Computed values

When a film of tetragonal Sn(100) on ε-GaSe(0001) is calculated with r²SCAN+rVV10 (remark: this method failed a lab check: work of separation), the work of separation (WoS) is 0.33 J m⁻².